Computed values

Crystal, Symmetry, Functional, Total magnetic moment per atom [Bohr magnetons per atom]
NiCu2ZnSb2 (nickel copper zinc antimonide), #25, r2SCAN, 0.0
GdV(BO3)2, R-3, r2SCAN, 0.0
NiRuAs (nickel ruthenium arsenide), #129, PBE, 0.3
SrPdF4 (strontium palladium fluoride), #131, r²SCAN+rVV10, 0.0
intermetallic K2Pt2Zn, #72, PBE, 0.0
silver tetrabromomercurate, #82, HSEsol, 0.0
intermetallic CeMgPt, #189, r2SCAN, 0.4
Cr2O3Cl3, #9, r²SCAN+rVV10, 0.0
KMgAlP2, Cccm, LAK, 0.0
hexagonal barium titanate, -, r2SCAN, 0.0
LaMgRh3Si (lanthanum magnesium rhodium silicide), #187, r2SCAN, 0.0
barium hydroxide, #9, r²SCAN+rVV10, 0.0
Cs2BaI4 (cesium barium iodide), #227, PBE, 0.0
MnMoN (manganese molybdenum nitride), #109, r2SCAN, 0.0
AcRa2SbO6, #87, r²SCANh, 0.0
Cs2FeCrS4 (cesium iron chromium sulfide), #44, r2SCAN, 1.0
ScNbH4 (scandium niobium hydride), #123, r2SCAN, 0.0
LiAgS (lithium silver sulfide), #12, r²SCAN+rVV10, 0.0
Cu5Sn2Te7 (copper tin telluride), #5, r²SCAN+rVV10, 0.0
ZnCdHg2Po4, #121, r²SCAN+rVV10, 0.0
Mn3Co3B2C, P-62m, r2SCAN, 1.4
CsFe2As2, I4/mmm, r2SCAN, 0.0
intermetallic NiPdIn2, #12, r2SCAN, 0.0
BiGeOsO6, #149, r2SCAN, 0.0